Task: estimate the r2SCAN + defect scattering theory result for off-center substitutional N at the Mo site in cubic Mo3Si (Pm-3n, #223) (remark: not checked against measurements).
Answer: Δρ_0/c in the dilute limit 20.3 μΩ cm per at.%

Task: estimate the r2SCAN + defect scattering theory result for Ca on a lattice site (CaRu) in hexagonal Ru (P63/mmc, #194).
Answer: direction-averaged residual resistivity per atomic percent in the dilute limit 7.38 μΩ cm per at.%, dρ_0,a/dc (c → 0) 7.98 μΩ cm per at.% and specific residual resistivity along the c axis (dilute limit) 6.17 μΩ cm per at.%